Task: estimate the DD-PBE0 on HSE06 geometries result for Nb on Hf's site next to Zr on Hf's site in monoclinic HfO2 (P21/c) (charge -1, spin 1, about C1 symmetry, nucleus: O with 3 Hf at 2.12 to 2.20 Å and 1 Nb at 2.25 Å, 2.25 Å from the atom with the most spin).
Answer: isotropic ¹⁷O hyperfine constant A_iso 1.55 MHz, axial component of the ¹⁷O hyperfine tensor, (A∥ − A_iso)/2 1.02 MHz, quadrupolar coupling constant χ of oxygen-17 -1.04 MHz and Voronoi spin population of the atom 0.048 electrons

Task: estimate the PBEsol on HSE06 geometries result for a Si–Cl defect pair (Si_Al–Cl_O) in alpha-alumina (R-3c, No. 167) (charge +1, spin 1/2, about C1 symmetry, nucleus: O with 1 Si at 1.68 Å and 3 Al at 1.88 to 2.12 Å, 1.68 Å from the atom with the most spin) (remark: this charge is never the stable one).
Answer: isotropic ¹⁷O hyperfine constant A_iso -101 MHz, axial component of the ¹⁷O hyperfine tensor, (A∥ − A_iso)/2 -8.11 MHz, quadrupolar coupling constant χ of oxygen-17 -2.61 MHz and Voronoi spin population of the atom 0.056 electrons

Task: estimate the DD-PBE0 on HSE06 geometries result for a vacancy–Sr defect pair (V_O–Sr_Zr) in monoclinic zirconia (charge -1, spin 1/2, on the O site with 3 Zr at a mean 2.09 Å, about C1 symmetry, nucleus: O with 4 Zr at 2.10 to 2.28 Å, 5.54 Å from the atom with the most spin).
Answer: isotropic ¹⁷O hyperfine constant A_iso -7.86 MHz, axial component of the ¹⁷O hyperfine tensor, (A∥ − A_iso)/2 -1.51 MHz, quadrupolar coupling constant χ of oxygen-17 -0.76 MHz and Voronoi spin population of the atom 0.010 electrons

Q: What does HSE06 hybrid DFT give for a W–N defect pair (W_Hf–N_O) in ordered Hf0.5Zr0.5O2 (Pc, No. 7) (polar orthorhombic phase, Hf and Zr in alternate (001) planes, charge 0, spin 1/2, on the O site with 2 Hf and 1 Zr at a mean 2.11 Å, about C1 symmetry, nucleus: O with 1 Hf at 2.02 Å and 2 Zr at 2.03 to 2.14 Å, 2.77 Å from the atom with the most spin)?
A: The isotropic ¹⁷O hyperfine constant A_iso is -21.1 MHz, the axial component of the ¹⁷O hyperfine tensor, (A∥ − A_iso)/2 is -2.45 MHz, the Voronoi spin population of the atom is 0.025 electrons, the PAW-sphere s spin population of the atom is 0.002 electrons and the local p-channel spin population (PAW-sphere projection) is 0.010 electrons.